First-principles data

## reaction of SiCl₃I with HI to form SiCl₂I₂ and HCl in the gas phase
ωB97X-D3(BJ) results
Si-I distance (new bond in the first product): 2.39 Å
Si-I Mayer bond order (new bond in the first product): 1.23
Hirshfeld charge on the Si in the first product: 0.24 e
H-Cl distance (new bond in the second product): 1.28 Å
H-Cl Mayer bond order (new bond in the second product): 0.99